First-principles data

With r2SCAN, we obtain for Sr<sub>2</sub>Zn<sub>6</sub>Sn<sub>3</sub> in P-62m, no. 189 a width of the photon-energy range with hyperbolic dispersion of 0.07 eV and an average interband dielectric loss factor ε″ over the 800–2500 nm band of 18.
With r2SCAN, we obtain for Ca<sub>3</sub>Pt<sub>3</sub>Tl<sub>2</sub>Pb in Amm2, no. 38 a width of the photon-energy range with hyperbolic dispersion of 0.00 eV and an average interband dielectric loss factor ε″ over the 800–2500 nm band of 36.
With r2SCAN, we obtain for Sc4Ir3Zn in R-3m a width of the photon-energy range with hyperbolic dispersion of 0.00 eV and an average interband dielectric loss factor ε″ over the 800–2500 nm band of 43.
Calculations on In<sub>8</sub>GaBi<sub>2</sub> in Immm, no. 71 with r2SCAN yield a width of the photon-energy range with hyperbolic dispersion of 0.00 eV and an average interband dielectric loss factor ε″ over the 800–2500 nm band of 92.